Calculated properties

When gaseous MoCl4(AsH3) (name: (arsine)tetrachloromolybdenum) is calculated with ωB97M-V//ωB97X-D3(BJ) (remark: not checked against measurements), the adiabatic ionization potential is 8.61 eV.

We ran PBE0-D3(BJ)//ωB97X-D3(BJ) on gaseous PtCl4 (name: platinum tetrachloride) (remark: not checked against measurements; a ground state's spin is unsure) and found that its adiabatic ionization energy (rearranged cation) is 10.54 eV.

When gaseous AlClI (name: chloroiodoaluminium) is calculated with r²SCAN-D4//ωB97X-D3(BJ), the adiabatic ionization potential is 7.59 eV.

We ran ωB97M-V//ωB97X-D3(BJ) on gaseous GaBr2(SMe2) (name: dibromo(dimethyl sulfide)gallium) (remark: not checked against measurements) and found that its adiabatic ionization potential is 6.38 eV.

When gaseous AlCl2(OtBu) (name: (tert-butoxo)dichloroaluminium) is calculated with PBE0-D3(BJ)//ωB97X-D3(BJ) (remark: not checked against measurements), the adiabatic ionization potential is 9.46 eV, the adiabatic electron affinity (AEA) is 1.00 eV and the vertical detachment energy (VDE) of the anion is 2.41 eV.

When gaseous NHCl (name: chlorohydridonitrogen) is calculated with ωB97M-V//ωB97X-D3(BJ) (remark: not checked against measurements; a ground state's spin is unsure), the adiabatic ionization potential is 10.45 eV.

When gaseous CrO3 (name: chromium trioxide) is calculated with CCSD(T)//ωB97X-D3(BJ) (remark: a large triples correction; spin-contaminated), the adiabatic ionization potential is 11.95 eV.

We ran ωB97M-V//ωB97X-D3(BJ) on gaseous Zr(tBu)Cl2 (name: (tert-butyl)dichlorozirconium) (remark: not checked against measurements) and found that its adiabatic ionization potential is 6.56 eV.

We ran ωB97M-V//ωB97X-D3(BJ) on gaseous W(iPr)F5 (name: pentafluoro(isopropyl)tungsten) (remark: not checked against measurements; DFT may falsely share the charge between the ion's pieces) and found that its adiabatic ionization energy (cation is a weakly bound complex of fragments) is 8.56 eV.

We ran PBE0-D3(BJ)//ωB97X-D3(BJ) on gaseous GaCl(NH2)2 (name: diamidochlorogallium) (remark: not checked against measurements) and found that its adiabatic ionization potential is 9.16 eV, its adiabatic electron affinity (AEA) is 0.45 eV and its vertical detachment energy (VDE) of the anion is 1.80 eV.

When gaseous Ni(OH)(Me-amd) (name: (N,N'-dimethylacetamidinato)(hydroxo)nickel) is calculated with ωB97M-V//ωB97X-D3(BJ) (remark: not checked against measurements; a ground state's spin is unsure), the adiabatic ionization potential is 7.50 eV.

We ran PBE0-D3(BJ)//ωB97X-D3(BJ) on gaseous Mn(CO)5 (name: pentacarbonylmanganese) and found that its adiabatic ionization potential is 7.58 eV.

When gaseous NiH(dmap) (name: (1-dimethylamino-2-propoxo)hydridonickel) is calculated with ωB97M-V//ωB97X-D3(BJ) (remark: not checked against measurements), the adiabatic ionization potential is 8.01 eV, the EA_vert is 0.49 eV, the adiabatic electron affinity (AEA) is 0.86 eV and the vertical detachment energy (VDE) of the anion is 1.02 eV.

We ran r²SCAN-D4//ωB97X-D3(BJ) on gaseous AsCl2Br (name: bromodichloroarsine) (remark: not checked against measurements) and found that its adiabatic ionization potential is 9.97 eV, its EA_vert is 0.45 eV, its adiabatic electron affinity (AEA) is 1.97 eV and its vertical detachment energy (VDE) of the anion is 3.68 eV.

When gaseous CoCl2(PH3) (name: dichloro(phosphine)cobalt) is calculated with r²SCAN-D4//ωB97X-D3(BJ) (remark: not checked against measurements; a ground state's spin is unsure), the adiabatic ionization potential is 8.58 eV.

We ran B2GP-PLYP-D3(BJ)//ωB97X-D3(BJ) on gaseous MoBr(CO)4 (name: bromotetracarbonylmolybdenum) (remark: not checked against measurements; a ground state's spin is unsure) and found that its adiabatic ionization potential is 7.94 eV.

When gaseous WF4(OEt) (name: ethoxotetrafluorotungsten) is calculated with ωB97M-V//ωB97X-D3(BJ) (remark: not checked against measurements), the adiabatic ionization potential is 7.86 eV.

We ran B2GP-PLYP-D3(BJ)//ωB97X-D3(BJ) on gaseous CoO(OH)2 (name: dihydroxooxocobalt) (remark: not checked against measurements) and found that its adiabatic ionization energy (rearranged cation) is 9.33 eV, its EA_vert is 2.91 eV, its adiabatic electron affinity (AEA) is 3.43 eV and its vertical detachment energy (VDE) of the anion is 3.99 eV.

When gaseous SeH(iPr) (name: hydrido(isopropyl)selenium) is calculated with r²SCAN-D4//ωB97X-D3(BJ) (remark: not checked against measurements), the adiabatic ionization potential is 8.51 eV.

When gaseous SiMe(OSiMe3) (name: methyl(trimethylsiloxo)silicon) is calculated with ωB97M-V//ωB97X-D3(BJ) (remark: not checked against measurements), the adiabatic ionization potential is 7.56 eV.

We ran CCSD(T)//ωB97X-D3(BJ) on gaseous ZrF2Cl2 (name: dichlorodifluorozirconium) (remark: not checked against measurements) and found that its adiabatic ionization potential is 11.52 eV, its EA_vert is 0.21 eV, its adiabatic electron affinity (AEA) is 1.14 eV and its vertical detachment energy (VDE) of the anion is 2.12 eV.

We ran PBE0-D3(BJ)//ωB97X-D3(BJ) on gaseous MgBr2 (name: magnesium dibromide) (remark: not checked against measurements) and found that its adiabatic ionization potential is 10.23 eV, its EA_vert is 0.64 eV, its adiabatic electron affinity (AEA) is 1.26 eV and its vertical detachment energy (VDE) of the anion is 1.99 eV.

When gaseous SiH(tBu) (name: (tert-butyl)hydridosilicon) is calculated with ωB97M-V//ωB97X-D3(BJ) (remark: not checked against measurements), the adiabatic ionization potential is 7.80 eV.

We ran ωB97M-V//ωB97X-D3(BJ) on gaseous Co(CO)(CNMe) (name: carbonyl(methyl isocyanide)cobalt) (remark: not checked against measurements) and found that its adiabatic ionization potential is 5.62 eV.

When gaseous CF3CHFCHF2 (name: 1,1,1,2,3,3-hexafluoropropane) is calculated with r²SCAN-D4//ωB97X-D3(BJ), the adiabatic ionization potential is 11.35 eV.

When gaseous SiH2(CH2Ph) (name: (benzyl)dihydridosilicon) is calculated with ωB97M-V//ωB97X-D3(BJ) (remark: not checked against measurements), the adiabatic ionization energy (rearranged cation) is 6.26 eV.

We ran r²SCAN-D4//ωB97X-D3(BJ) on gaseous CF2I2 (name: difluorodiiodomethane) (remark: not checked against measurements) and found that its adiabatic ionization energy (rearranged cation) is 9.28 eV, its EA_vert is 0.92 eV, its adiabatic electron affinity (AEA) is 2.03 eV and its vertical detachment energy (VDE) of the anion is 2.77 eV.

We ran B2GP-PLYP-D3(BJ)//ωB97X-D3(BJ) on gaseous Zr(OH)2 (name: dihydroxozirconium) (remark: not checked against measurements; a ground state's spin is unsure) and found that its adiabatic ionization potential is 6.12 eV and its adiabatic electron affinity (AEA) is 0.59 eV.

When gaseous Al(OH)2 (name: dihydroxoaluminium) is calculated with ωB97M-V//ωB97X-D3(BJ) (remark: not checked against measurements; a structure keeps a stray imaginary mode), the adiabatic ionization potential is 7.15 eV.

We ran B2GP-PLYP-D3(BJ)//ωB97X-D3(BJ) on gaseous RuBr2(CO) (name: dibromo(carbonyl)ruthenium) (remark: not checked against measurements; a ground state's spin is unsure) and found that its adiabatic ionization potential is 8.89 eV.

We ran PBE0-D3(BJ)//ωB97X-D3(BJ) on gaseous CHI2 (name: diiodomethyl radical) and found that its adiabatic ionization potential is 7.82 eV.

When gaseous VCl (name: vanadium monochloride) is calculated with PBE0-D3(BJ)//ωB97X-D3(BJ) (remark: not checked against measurements), the adiabatic ionization potential is 7.49 eV, the EA_vert is 0.92 eV, the adiabatic electron affinity (AEA) is 0.95 eV and the vertical detachment energy (VDE) of the anion is 1.02 eV.